Simulation summary

## Ru3Sn7 in Im-3m, Os substituting for Ru, 1 in 12
LDA results
remark: doubtful: it includes the strain energy of another functional's geometry
substitution energy: 0.7 eV

## La₂AsSe in Pmmn, no. 59, Sb(As), 1 out of 8
HSE06 results
substitution energy: 0.9 eV

## haradaite (SrVSi₂O₇), N(O) (site 4 of 4), 1 out of 28
r2SCAN results
substitution energy: 3.8 eV

## Zr₃GeSi in C2/m, no. 12, In(Si), 1 out of 6
PET-MAD-S 1.6 (machine-learned potential) results
substitution energy: 1.7 eV

## ordered InP₀.₇₅As₀.₂₅ in P3m1, no. 156, S(As) (site 1 of 2), 1 out of 6
optPBE-vdW results
remark: doubtful: it includes the strain energy of another functional's geometry
substitution energy: -0.3 eV

## Ruddlesden-Popper Ba₂ZrO₄ in I4/mmm, no. 139, W(Zr), 1 out of 5
r2SCAN results
remark: doubtful: the run may have ended in a false, metastable or unconverged electronic or spin state
substitution energy: 5.3 eV

## Mg₂CdZn₃Te₆ in P1, no. 1, Au(Mg) (site 2 of 2), 1 out of 4
BLYP results
remark: doubtful: it includes the strain energy of another functional's geometry
substitution energy: 2.5 eV

## Zr6C5 in C2/m, Ge substituting for C (site 1 of 3), 1 in 15
PET-MAD-S 1.6 (machine-learned potential) results
substitution energy: 2.6 eV

## NaNb₃O₈ in Pmmn, no. 59, Zr(Nb) (4-fold site), 1 out of 12
HSE06 results
substitution energy: 1.0 eV

## Ga₄N₃As in Pm, no. 6, P(As), 1 out of 4
r²SCAN+rVV10 results
substitution energy: -0.7 eV

## Cs₂AgAuCl₂Br₄ in I4/mmm, no. 139, S(Cl), 1 out of 8
PET-OMat-S+D3(BJ) (machine-learned potential) results
substitution energy: 2.7 eV

## V₅S₄ in I4/m, no. 87, Sn(V) (7-fold site), 1 out of 15
BLYP results
remark: doubtful: it includes the strain energy of another functional's geometry
substitution energy: 4.9 eV

## ordered Sc₃In₀.₅Ga₀.₅ in P4/mmm, no. 123, Si(Ga), 1 out of 4
LDA results
remark: doubtful: it includes the strain energy of another functional's geometry
substitution energy: -0.4 eV

## NbW2C3 in P-6m2, N substituting for C (next to 6 W), 1 in 12
PET-MAD-S 1.6 (machine-learned potential) results
substitution energy: -0.8 eV

## Nb₂Sn₃S₆Se₄ in P1, no. 1, In(Sn) (next to 4 S and 2 Se), 1 out of 6
r²SCAN+rVV10 results
remark: doubtful: it includes the strain energy of another functional's geometry
substitution energy: -0.2 eV

## HfZrTi₄N₆ in P3m1, no. 156, F(N) (site 2 of 6), 1 out of 24
HSE06 results
substitution energy: 0.6 eV